First-principles data

Ca3Mg4La (P4/mmm) / PBEsol / incompressibility 28 GPa
YAsS (Pnma) / r²SCAN / incompressibility 88 GPa